Simulation summary

With r2SCAN+rVV10, we obtain for a (331)-oriented surface of cubic GeTc$_{2}$V [Fm$\bar{3}$m] an E$_{surf}$ of 3.0 J/m^2.
Calculations on the (013) surface of KSc3O5 [Pnma] with r²SCAN yield a r2SCAN E$_{ad}$(H$_{2}$O) of -0.89 eV.
With DD-r2SCANH with spin-orbit coupling, we obtain for trigonal Ca$_{2}$GeS$_{4}$Sr [P3$_{1}$] a calculated band gap E$_{g}$ of 2.2 eV.
Calculations on CsRh48Te8 [P4mm] with r2SCAN+rVV10 yield a V/N of 17 Å³/atom.
Calculations on a (110)-oriented surface of orthorhombic Pd$_{5}$Y$_{3}$ [Cmcm] with r²SCAN yield a WF of 3.7 eV.
With r²SCAN, we obtain for a (211)-oriented surface of cubic Os$_{2}$SiTa [Fm$\bar{3}$m] (remark: perhaps lowered by a distortion) an E$_{surf}$ of 1.4 J/m^2.
With the study of a defect (r2SCAN, against HSE06's band edges, with one trapped carrier's self-interaction removed), we obtain for v$_{O}$ in orthorhombic lithium metazirconate (Li$_{2}$ZrO$_{3}$) [Cmcm] an E$_{f}$(V_O) at E$_{F}$ = E$_{VBM}$ + E$_{g}$/2 in the O-poor limit of -2.26 eV.
With r²SCAN, we obtain for orthorhombic AsGa$_{3}$Ge$_{11}$TeZr$_{8}$ [Amm2] an area-averaged γ of the equilibrium crystal shape (ECS) of 0.80 J/m^2, a Wulff area fraction of the main facet family of 59 %, an ECS flatness of 2.97, a crystal elongation from the Wulff construction of 1.17, a sphericity of the Wulff shape of 0.74 and a nanoparticle formation energy (size 5 nm) of -0.531 eV per atom.